Crystal, Symmetry, Method, Enthalpy of mixing ΔH_mix from the R3m end members HgGa4Sb4Te and HgAl4Sb4Te [meV atom⁻¹]
monoclinic HgAl2Ga2Sb4Te, Pm, hybrid DFT (HSE06), 2.254
HgAl3GaSb4Te, Pm, SevenNet-l3i5 (machine-learned potential), -0.460
HgAlGa3Sb4Te, Pm, DFT-PBEsol, 0.664